rev-vdW-DF2 gives HCOO/Ir(111) with 1.9 acac nm⁻² preadsorbed (1.61 nm² cell, acac: acetylacetonate) (remark: this method missed its lab check on clean surfaces; the clean surface's cell may differ in width) a change in adsorption energy from the clean surface (positive if weaker) of -0.08 eV.
optB88-vdW//rev-vdW-DF2 predicts that SiH3 adsorbate on Ru(10-15) with a preadsorbed Me-amd density of 2.4 nm⁻² (1.69 nm² cell, Me-amd: N,N'-dimethylacetamidinate) (remark: the same calculation in rev-vdW-DF2 missed its lab check on clean surfaces; an adsorbed state may be short-lived; the clean surface's cell may differ in width) has a change in adsorption energy from the clean surface (positive if weaker) of 0.21 eV.
optB88-vdW//rev-vdW-DF2 predicts that H2 adsorbate on the Ni/Si-terminated NiSi(111) surface carrying 1.9 C2H5C5H4 per nm² (in-plane cell area 1.54 nm²) (remark: the same calculation in rev-vdW-DF2 missed its lab check on clean surfaces; the clean surface's cell may differ in width) has a change in adsorption energy from the clean surface (positive if weaker) of -0.03 eV.
optB88-vdW//rev-vdW-DF2 gives (CH3)3CNH2 adsorbed on the Mo(110) surface precovered with 2.9 × 10^14 (CH3)3CN/cm² (in-plane cell area 1.75 nm²) (remark: the same calculation in rev-vdW-DF2 missed its lab check on clean surfaces; the clean surface's cell may differ in width) a change in adsorption energy from the clean surface (positive if weaker) of 0.82 eV.
RPBE//rev-vdW-DF2 predicts that SiH2I adsorbate on tetragonal WSi2(112) (Si termination) precovered with N(CH3)2 at 4.0 nm⁻² (in-plane cell area 1.24 nm²) (remark: the same calculation in rev-vdW-DF2 missed its lab check on clean surfaces; an adsorbed state may be short-lived) has a change in adsorption energy from the clean surface (positive if weaker) of 1.06 eV.
optB88-vdW//rev-vdW-DF2 predicts that H2O/Rh(111) with 1.9 acac nm⁻² preadsorbed (1.57 nm² cell, acac: acetylacetonate) (remark: the same calculation in rev-vdW-DF2 missed its lab check on clean surfaces; the clean surface's cell may differ in width) has a change in adsorption energy from the clean surface (positive if weaker) of -0.32 eV.
rev-vdW-DF2 gives MoF6 on Si-terminated tetragonal MoSi2(112) in the presence of preadsorbed chlorine (6.5 × 10¹⁴ atoms/cm²) (in-plane cell area 1.24 nm²) (remark: this method missed its lab check on clean surfaces; the surface itself rearranges; the layer rearranges into a higher form than its reference, and a lower one may exist; a ligand has nearly left the adsorbed molecule; may include a further rebuilding of the surface) a change in adsorption energy from the clean surface (positive if weaker) of 1.49 eV.
rev-vdW-DF2 gives Si3H8 adsorbed on a silicon-terminated C54 TiSi2(111) surface already carrying 1.7 C6H6 per square nanometer (in-plane cell area 1.82 nm²) (remark: this method missed its lab check on clean surfaces; a pose with a barely broken bond is lower; an adsorbed state may be short-lived; it may split as it lands; the clean surface's cell may differ in width; it binds differently on the clean surface) a change in adsorption energy from the clean surface (positive if weaker) of 0.17 eV.